Computed values

When Ba4Pd4TeSe3 in Imm2 is calculated with GAM, the formation energy is -0.99 eV per atom.

We ran hybrid DFT (HSE06) on Ga8NP7 in P-4m2 (in the unit cell of Al8NP7) and found that its theoretical lowest direct bandgap is 1.440 eV.

We ran DFT (LDA) on Ag2HgGeS3Te in Cm and found that its V/N is 23.4 Å^3/atom.

We ran DFT (r2SCAN) on Y2ScAlS6 in R3 (remark: without LO-TO splitting) and found that its highest-frequency Γ mode without LO–TO splitting is 349 cm⁻¹.